First-principles data

Formula	Symmetry	Method	Remark	Formation energy [eV/atom]
ScTiSi	P4/nmm	HSE06	doubtful: it includes the strain energy of another functional's geometry	-0.76
ordered LaAgSb$_{0.5}$P$_{0.5}$	P$\bar{6}$m2	HSE06	doubtful: it includes the strain energy of another functional's geometry	-0.85
ZrTa$_{3}$Si$_{4}$Te$_{4}$	I4mm	r²SCAN	doubtful: it includes the strain energy of another functional's geometry	-0.53
Zr$_{2}$Au$_{4}$ZnAl	P$\bar{3}$m1	BEEF-vdW	-	-0.41
Sc$_{3}$BiSbTe	C2/c	LDA	-	-1.08
Al$_{2}$SiTe	I$\bar{4}$2d	revTPSS	doubtful: it includes the strain energy of another functional's geometry	-0.09
Na$_{2}$LiInBr$_{6}$	R3	PBEsol	-	-1.40
Sr$_{2}$Ga$_{3}$Al$_{4}$Si	P$\bar{4}$m2	MACE-MPA-0 (machine-learned potential)	-	-0.31